The reaction Hf(py)* + 4 F* → Hf vacancy + HfF4(py)(g) (py = pyridine) at a top Hf atom (originally bonded to 6 F; already out on the surface, 6.3 Å from its lattice site) on fluorinated (-111) surface of monoclinic HfO2 with 18.3 F atoms per nm² (in a rebuilt form of the surface, 1.31 nm² cell) was studied in RPBE//r²SCAN+rVV10 (remark: not checked against measurements; the surface has many rebuilt forms, and lower ones may exist; the surface is metastable, as it has a lower form), where its energy change on desorption of the etch product equals 0.01 eV.